Computed values

Compound	Symmetry	Theory	Calculated density [g/cm^3]	Energy above the convex hull of competing phases [meV/atom]
Pb7HgI16	C2/m	rev-vdW-DF2	6.07	9